First-principles data

compound  symmetry  functional  shear modulus (Hill average) [GPa]  Young's modulus (Hill average) [GPa]  elastic constant C11 [GPa]  elastic constant C12 [GPa]  elastic constant C13 [GPa]  elastic constant C33 [GPa]
Y3ZnAl2  P4/mmm  PET-MAD-S 1.6 (machine-learned potential)  37.38  93.39  92.40  46.14  48.16  88.83